Calculated properties

[r2SCAN] amorphous ternary oxide containing indium and zinc in a mole ratio of 2 to 1, O atom (bonded to 3 In; 2.51 Å from the defect) at an O vacancy (charge +2; the missing O was bonded to 4 In and 1 Zn; nearest metals In at 2.3 Å, In at 2.3 Å, Zn at 2.4 Å, In at 2.4 Å and In at 2.5 Å) (remark: not checked against measurements; a learned potential made the glass; without the cell's charged background, about 0.2 eV higher per unit of positive charge; with the core hole its sign may differ): initial-state O 1s binding-energy shift (relative to its element's mean in the defect-free film) = 0.28 eV, initial-state O 1s binding-energy shift (relative to the same atom without the defect) = 0.15 eV
[r2SCAN] non-crystalline In–Ga–Zn oxide with [In]:[Ga]:[Zn] = 4:1:1, O atom (bonded to 3 In; 2.85 Å from the defect) at an O vacancy holding two H (charge +2; as one H on metal and a hydroxyl; the missing O was bonded to 3 In; nearest metals In at 2.1 Å, In at 2.1 Å, In at 2.2 Å, In at 3.0 Å and In at 3.5 Å) (remark: not checked against measurements; a learned potential made the glass; the structure isn't a minimum in HSE06; without the cell's charged background, about 0.2 eV higher per unit of positive charge; with the core hole its sign may differ): initial-state O 1s binding-energy shift (relative to its element's mean in the defect-free film) = 0.01 eV, initial-state O 1s binding-energy shift (relative to the same atom without the defect) = 0.19 eV